Calculated properties

## amorphous InGaZnO4 of low density (5.24 g/cm³), In atom (bonded to 4 O; 2.98 Å from the defect) at an O vacancy (charge +2; the missing O was bonded to 1 In and 2 Ga; nearest metals Ga at 1.9 Å, Ga at 2.0 Å, In at 2.6 Å, In at 3.0 Å and Zn at 3.5 Å)
LAK on r2SCAN geometries results
remark: such values missed their lab check, which had only other elements; a learned potential made the glass
¹¹⁵In quadrupole coupling C_Q (eQV_zz/h): -158 MHz